With optB88-vdW//rev-vdW-DF2, we obtain for the elementary step CH3CH2OH* ⟶ CH3CH2O* + H* on a Ru(0001) surface precovered with 2,3-dimethylbutadiene at 1.3 nm⁻² (1.59 nm² cell, dmbd: 2,3-dimethylbutadiene) (remark: not checked against measurements) a reaction energy with each species adsorbed separately of -0.58 eV.

With HISS, we obtain for a Se vacancy plus one Cl atom near the interface of amorphous HfO2 on monolayer WSe2 (1.6 Å into the monolayer WSe2 from interface 1) (remark: one site in one model; its depth differs with its charge; not checked against measurements) a binding energy of Cl relative to a free Cl atom (positive if bound), charge state -1 before and after binding of 3.06 eV, a binding energy of Cl relative to a free Cl atom (positive if bound), charge state -2 before and after binding of 3.66 eV and an energy to remove the bound Cl as a free atom, with EF at the CBM of monolayer WSe2 of 3.66 eV.

Calculations on a surface O atom (bonded to H and 3 Hf; donating an H bond to Cl; 1.1 Å below the adsorbate-free surface's top heavy atom) beside reacted SiMe2Cl2 (split into C2H6ClSi (on Hf and O) and Cl (on Hf)) on hydroxylated m-HfO2(-111) with terminal and bridging OH coverages of 2.3 and 2.3 nm⁻² (coverage 0.76 per nm²) with HSE06 ΔSCF on r²SCAN+rVV10 geometries (remark: its lab check passed, but had no case like this; other products may be lower) yield an O 1s core ionization energy (relative to the vacuum level of the surface with no adsorbate, calibrated using one experimental peak) of 536.90 eV and an O 1s chemical shift referenced to the substrate's own O 1s line of 1.70 eV.

With DD-PBE0 on HSE06 geometries, we obtain for As on N's site next to interstitial F in wurtzite GaN (space group P63mc) (charge 0, spin 1/2, about Cs symmetry, nucleus: F with 3 Ga at 2.04 to 2.15 Å and 1 As at 2.15 Å, part of the defect, 2.15 Å from the atom with the most spin) (remark: this charge is never the stable one) an isotropic part of the fluorine-19 hyperfine coupling of 488 MHz, an axial component b of the fluorine-19 hyperfine interaction (A∥ = a_iso + 2b) of 235 MHz and an integrated spin magnetization in the atom's Voronoi volume of 0.124 electrons.

Calculations on the loss of one H atom from adsorbed RhH(CO)4 to the Rh(111) surface, leaving Rh(CO)4* and H*, at a CO precoverage of 7.9 per nm² (1.01 nm² cell) with RPBE//rev-vdW-DF2 (remark: a bond is so stretched that an adsorbate may be little more than its pieces; a ligand is bound by another atom than usual; a pose with a barely broken bond is lower; an adsorbed state may be short-lived; only an estimate, as no saddle converged) yield an energy barrier for the surface reaction from the adsorbed initial state of 0.06 eV.

With HISS, we obtain for nitrogen incorporated in place of oxygen in an amorphous In-Ga-O network (In-to-Ga ratio of 1 to 5) (at an O site originally bonded to Ga at 1.84 Å, Ga at 1.85 Å, Ga at 2.14 Å) (remark: a learned potential made the glass; not checked against measurements, and a related check on crystals missed; a single hole may be bound too weakly; one site in one model) a defect correlation energy U_eff of 0.66 eV.

Calculations on the reaction OH* + N2H4 → NHNH2* + H2O (surface group's replacement) on hydroxylated hexagonal La2O3(0001), with 10.0 OH per nm² (1.20 nm² cell) with transition-state theory on HSE06-D3(BJ)//r²SCAN+rVV10 (remark: not checked against measurements; the barrier may be largely the molecule's release from another site; the products lie above the transition state; the saddle may be that of another motion) yield a log10 of the rate coefficient in s⁻¹ for crossing the barrier out of the adsorbed state at 300 °C of 3.2 and a log10 of the rate coefficient in s⁻¹ for crossing the barrier out of the adsorbed state at 400 °C of 4.5.

With PBEsol ΔSCF on r²SCAN geometries, we obtain for Ta replacing Hf paired with an O interstitial in ordered Hf0.5Zr0.5O2 (space group Pc) (polar orthorhombic phase, Hf and Zr in alternate (001) planes, charge +1, on the O site with 2 Zr at 2.04 to 2.16 Å and 1 Hf at 2.13 Å, atom: O with 1 O at 1.45 Å, 2 Zr at 2.10 to 2.14 Å and 1 Hf at 2.70 Å, part of the defect) (remark: such values missed their lab check) an O 1s core-level binding energy shift relative to the average over O sites in the perfect crystal of 2.31 eV.

Calculations on the hydrogen interstitial (H_i) in the vicinity of the monolayer WSe2/a-Al2O3 interface (0.4 Å into the monolayer WSe2 from interface 2, bonded to 1 O at charge +1, bonded to 2 Al at charge -1) with HISS (remark: one site in one model; shallow levels aren't counted; its depth differs with its charge) yield an equilibrium charge state at EF = E_VBM of monolayer WSe2 of 1 e and a q_stable (EF = E_CBM of monolayer WSe2) of -1 e.

With PBEsol ΔSCF on r²SCAN+rVV10 geometries, we obtain for an O atom (in C5HF6O2; bonded to C, and to Zn of the surface; one of 2 alike) of reacted hexafluoroacetylacetone (enol) (split into C5HF6O2 (on Zn) and H (on O)) on bare wurtzite ZnO(10-10) (coverage 0.75 per nm²) (remark: not checked against measurements; other products may be lower) a core-level O 1s binding-energy shift relative to O bonded to C in gaseous Hhfac of -1.68 eV.

With r²SCAN+rVV10, we obtain for a substrate-free ultrathin film of anatase-type TiO2 (parent space group I41/amd, (100) orientation, 8 cation layers) (2×1 cell, with 2 × (3 O replaced by 2 N) on each face per 72 Å² cell) (remark: not checked against measurements) a distance between cation planes 1 and 2, counting inward from the surface (average of top and bottom faces) of 1.876 Å, a distance between cation planes 2 and 3, counting inward from the surface (average of top and bottom faces) of 1.812 Å, a distance between cation planes 3 and 4, counting inward from the surface (average of top and bottom faces) of 1.972 Å and a distance between cation planes 4 and 5, counting inward from the surface (average of top and bottom faces) of 1.832 Å.

Calculations on an In atom (bonded to 5 O; to 6 O without the defect; 2.04 Å from the defect) at an O vacancy (charge 0; the missing O was bonded to 2 In, 1 Ga and 1 Zn; nearest metals Ga at 1.4 Å, In at 2.0 Å, In at 2.2 Å, Zn at 2.6 Å and Ga at 3.2 Å) in a-InGaZnO (In:Ga:Zn = 3:1:1) with HSE06 on r²SCAN geometries (remark: such values missed their lab check, which had only other elements; a learned potential made the glass; it may ionize in a larger cell) yield a C_Q(¹¹⁵In) of 260 MHz.

Calculations on gaseous InH(OH) (name: hydrido(hydroxo)indium) with binary-encounter-Bethe (BEB) theory on G0W0 levels//ωB97X-D3(BJ) (remark: not checked against measurements) yield an electron ionization (EI) cross-section peak energy of 80 eV.

With HSE06 ΔSCF on r²SCAN+rVV10 geometries, we obtain for a C atom (bonded to H and 2 C) of intact adsorbed hexafluoroacetylacetone (enol) on uncovered (111) face of In2O3 in its bixbyite form (coverage 0.56 per nm²) (remark: its lab check passed, but had no case like this) a C 1s core ionization energy (relative to the vacuum level of the surface with no adsorbate, calibrated using one experimental peak) of 289.45 eV.

Calculations on one impact of a neutral 25 eV O atom on rearranged form of bare β-Si3N4(0001) (incident along the normal, on a line that passes 1.78 Å from N 0.8 Å below the top and 0.46 Å from Si 1.9 Å below the top, slab at 0 K, at the moment of the greatest force on the projectile) with r²SCAN (remark: not checked against measurements; one trajectory, not a mean) yield a potential energy change ΔE_pot from the resting slab and far-off projectile of 16.22 eV.

With ωB97M-V/SMD//B3LYP-D4 with 12 explicit outer waters plus a DLPNO-CCSD(T) correction found without them, we obtain for the aqueous equilibrium [Hf(OH)6]²⁻ + C7H6O3 ⇌ [Hf(C7H4O3)(OH)4]²⁻ + 2 H2O (ligand, in any protonation state: salicylate) (remark: not checked against measurements, and ωB97M-V/SMD's mean absolute error on binding constants is 2.5 log units; a structure keeps a stray imaginary mode) a log K value for the reaction at 25 °C of 14.3.

Calculations on hafnium at the coincidence-lattice interface between the (110) face of Mo and the (001) face of TiN (one solute atom per 0.84 nm², matched at 12:10 surface cells, rotated by 26.2°, TiN strained by -1.9% and -4.1%) with r²SCAN (remark: not checked against measurements; an idealized interface, with no sites tried inside the TiN; the fracture surfaces are metastable) yield an E_seg^FS, solute from a bulk substitutional site in Mo to the TiN fracture surface (negative = binding) of 3.60 eV.

With PBEsol on HSE06 geometries, we obtain for Ti replacing Zr in m-ZrO2 (charge -1, spin 1/2, about C1 symmetry, nucleus: Zr with 7 O at 2.06 to 2.29 Å, 3.43 Å from the atom with the most spin) (remark: hardly checked against measurements for such a metal; the isotropic part is numerically unsure by about 3 MHz; the isotropic part lacks core polarization) a ⁹¹Zr isotropic hyperfine coupling constant of -5.49 MHz.

With r²SCAN-D4/SMD//B3LYP-D4, we obtain for the Si–O bond-breaking reaction between the F⁻ ion and Si(OH)3-OH under aqueous conditions (6 further explicit waters, etchant at 1 mol/L, associative path) (remark: this method missed its lab check) a Gibbs energy of activation at 25 °C taken as the largest increase from the reactants or any preceding minimum of 60.9 kJ/mol and a base-10 logarithm of the per-bond Eyring rate in s⁻¹ at 25 °C and an etchant concentration of 1 mol L⁻¹ of 2.1.

With r²SCAN, we obtain for a freestanding nanowire (growth direction [2-1-10], diameter 1.18 nm) of NbSi2 (space group P6222) (36 atoms per repeat, as Nb12Si24, 300 K, current along the wire) (remark: not checked against measurements; partly reconstructed from the ideal cut; magnetic here, unlike the bulk, perhaps spuriously; functionals differ widely on its moments; its moments gain little, and may vanish with more k-points) a ballistic Landauer conductance of 2.27 G₀, a ballistic Landauer conductance per cross-sectional area G/A of 0.160 ×10¹⁵ S/m², a bulk-normalized ballistic conductance per area of 0.447, a σ/σ_bulk in the constant relaxation time approximation with τ = τ_bulk of 0.207 and a G↑/(G↑ + G↓) in the ballistic limit (↑ = majority spin) of 59 %.

Calculations on a Ga atom (bonded to 4 O at 1.83 to 1.91 Å) (the lower in coupling of 2 such) in amorphous Ga2O3 (defect-free, quenched sample 6) with r²SCAN (remark: such values missed their lab check; a learned potential made the glass) yield a ⁷¹Ga C_Q of 24.2 MHz and a ηQ of 0.78.

With HSE06 at r²SCAN's lattice, we obtain for F replacing O paired with Sn replacing Si in α-quartz SiO2 (space group P3221) (charge 0, C1 symmetry, local vibrational mode: the only one, mainly a stretch of Si-F, in a phonon gap) (remark: its lab check passed, but had no case like this) a harmonic vibrational wavenumber of 947 cm-1.

Calculations on the removal of one surface atom as GeCl4(g) on HCl-covered rutile GeO2(110) (5.6 HCl/nm², initially bare) (1.07 nm² cell) with HSE06//r²SCAN+rVV10 (remark: not checked against measurements; an upper bound; sensitive to the slab's thickness) yield a ΔE_removal at the most favorable site found, with any ligands drawn from the surface of 0.97 eV.

With GGA-PBEsol, we obtain for the Co(10-12) surface (space group P63/mmc) (unreconstructed, terrace ending in a close pair of planes, vicinal to (10-11), second lowest-energy edge termination in PBEsol, whose least coordinated atom is Co with 7 neighbours) (remark: not checked against measurements) a specific surface energy of 3.0 J/m2. As measured, Co (Fm-3m) has a mean surface energy of 1.95 J/m² (solid at melting point).